Computed values

Task: estimate the r²SCAN result for the 11 O atoms (those within 4 Å of the defect) at interstitial H (charge -1; as H on metal; nearest metals Ga at 1.5 Å, In at 2.7 Å, Ga at 2.8 Å, Ga at 3.5 Å and Ga at 3.6 Å) in amorphous In-Ga oxide (In:Ga = 1:2) (remark: not checked against measurements; a learned potential made the glass; usually not the lowest form at this charge; includes a lasting rearrangement of the glass; without the cell's charged background, about 0.2 eV higher per unit of positive charge).
Answer: initial-state contribution to the mean oxygen 1s binding-energy shift from the same atoms in the absence of the defect 0.05 eV

Task: estimate the r2SCAN+rVV10 result for the reaction Si-C + H2S → Si-SH + H-C of one molecule with one Si-C bond in Si40O40N18C10H14 model of amorphous SiOCN with 11 at.% hydrogen (single Si–C bond (2.03 Å) selected for a low-lying transition state, with the Si under attack coordinated by 1 O + 1 N + 2 C and the leaving C coordinated by 4 Si, angles to the bond 99°, 115° and 116°) (remark: the glass is a bond-switching model).
Answer: zero-point energy correction to the pre-reaction complex energy (relative to the free gas and the empty glass) 0.05 eV and ΔZPE of reaction (vs. free molecule + bare glass) 0.17 eV